1. Ga1 Ge4 In3 O14 (R3̄m): MS-PBEl (remark: doubtful: it includes the strain energy of another functional's geometry) E_form -1.53 eV per atom
2. Sc6TeSe (Amm2), +3% biaxial strain in the (001) plane: GGA-PBEsol strain energy 17.99 meV atom⁻¹, mean biaxial stress (tension positive) 4.133 GPa
3. Cu2 V1 (Immm): RPA@r2SCAN E_form 0.12 eV per atom
4. Al1 Co2 Ga1 Mn2 Ti2 (P4̄m2): DFT-LDA compression modulus 214 GPa